Within r2SCAN, interstitial O in amorphous In-Ga-Zn-O with an In:Ga:Zn atomic ratio of 5:1:3 (at a site where it rests at charge 0 as a peroxide ion, with O bonded to Ga at 1.87 Å, In at 2.20 Å, and O bonded to Zn at 1.98 Å, Zn at 2.07 Å, Fermi level at the conduction band minimum, against ½O2) (remark: a learned potential made the glass; not checked against measurements, and a related check on crystals missed; a single hole may be bound too weakly; one site in one model) is found to have a formation energy in charge state -1 of 0.55 eV. interstitial H atom in the vicinity of the a-Al2O3/a-InGaZn4O7 interface (d = 3.9 Å from interface 2 into a-InGaZn4O7, bonding: 1 O (q = +1), 1 In + 1 Zn (q = -1), EF = VBM of a-InGaZn4O7, reference: molecular H2) was studied in HISS (remark: one site in one model; includes a wider rearrangement of the stack; its depth differs with its charge; not checked against measurements), where its defect formation energy in charge state +1 equals -3.06 eV. one added water molecule (whole or as two hydroxyls) in amorphous Ga-Zn oxide (Ga:Zn = 1:5) (at a site beside a void where it rests at charge 0 as two hydroxyls, with O bonded to Zn at 2.01 Å, Zn at 2.05 Å, Zn at 2.09 Å, and O bonded to Ga at 1.94 Å, Zn at 2.07 Å, Zn at 2.12 Å, Fermi level at the conduction band minimum, against water vapour) was studied in HSE06 (relaxed in HSE06) (remark: a learned potential made the glass; not checked against measurements, and a related check on crystals missed; without dispersion; one site in one model; includes a lasting rearrangement of the glass), where its formation energy in charge state 0 equals -1.07 eV. Cl_O in amorphous In-Ga oxide (In:Ga = 3:1) (O site originally coordinated by two Ga (1.81, 1.99 Å) and one In (2.10 Å), Fermi level at the CBM, referenced to ½Cl2 and ½O2) was studied in HISS (remark: a learned potential made the glass; not checked against measurements; one site in one model; the ion has left its site, so it's more like an interstitial near a neutral vacancy), where its formation energy in charge state -1 equals 2.91 eV. Within optB88-vdW//rev-vdW-DF2, the Mo(CH3C(O)CHC(CH2)O) moiety bound to the (321) face of elemental molybdenum (remark: the same calculation in rev-vdW-DF2 missed its lab check) is found to have a ΔE_form (ref. Mo(s), CH4(g), H2O(g), H2(g)) of 2.55 eV. Within RPBE//rev-vdW-DF2, CH3O adsorbate on Ru/Si-terminated RuSi(110) in the CsCl structure (remark: the same calculation in rev-vdW-DF2 missed its lab check) is found to have a formation energy w.r.t. CH4(g) + H2O(g) + H2(g) of 1.17 eV. Within optB88-vdW//rev-vdW-DF2, the cyclo-CH2CH2CH2CH2CH adsorption structure on CoSi2(110) with Co/Si surface termination (remark: the same calculation in rev-vdW-DF2 missed its lab check) is found to have an E_f (vs. CH4(g), H2(g)) of 3.21 eV. Within HSE06, (O2)_i in a-InGaO (In:Ga = 2:1) (at a site beside a void where it rests at charge 0 as a triplet O2 molecule, with O bonded to Ga at 2.33 Å, and O bonded to In at 2.41 Å, Fermi level at the conduction band minimum, against O2 gas) (remark: a learned potential made the glass; not checked against measurements, and a related check on crystals missed; without dispersion; one site in one model) is found to have a formation energy in charge state 0 of 2.05 eV and a formation energy in charge state -1 of 0.80 eV.